First-principles data

V4W5Mo4 (C2/m, No. 12); r2SCAN meta-GGA; width of hyperbolic range: 0.00 eV; mean interband ε2 from 800 to 2500 nm: 40